the gas-phase reaction Si(CH3)3(OCH3) + HOSiH2OSiH2OH → Si(CH3)3(OSiH2OSiH2OH) + CH3OH (second reactant: a molecular model of a pair of neighbouring silanols; surface modeled: silica) was studied in ωB97X-D3(BJ), where its H-O Mayer bond order (longer reacting bond in the second reactant) equals 0.93.